Q: What does PET-MAD-S 1.6 (machine-learned potential) give for the orthorhombic ordered W$_{0.5}$Mo$_{0.5}$Ge$_{0.5}$Si$_{1.5}$(010) surface (space group Amm2, no. 38) (4.6 Å thick film)?
A: The surface energy is 2.0 J/m2.

Task: estimate the BLYP result for the orthorhombic FeNiB$_2$(010) surface (space group Amm2, no. 38) (5.6 Å thick film) (remark: doubtful: it includes the strain energy of another functional's geometry).
Answer: surface energy 2.2 J/m2